{"compound": "a free-standing (111) film of 6 cation layers cut from polar orthorhombic (Pca21) HfO2", "system": "polar axis c, with 1 × (OH⁻ added on the positive face and H⁺ added on the negative face), doped with 2 Y for Hf and 1 O vacancy per 45 Å² cell, dopants in the outermost cation layer at the polarization's negative face", "method": "r²SCAN+rVV10", "remark": "not checked against measurements; includes a lasting rearrangement of the host", "average effective coordination number of Y": 5.8, "⟨d_bond⟩ of Y [angstrom]": 2.272, "average net Bader charge per Y atom [e]": 2.24, "minimum distance between yttrium atoms [angstrom]": 3.51, "distance from the O vacancy to the nearest Y atom [angstrom]": 1.85, "avg. bond-vector change (far from dopants) [angstrom]": 0.00}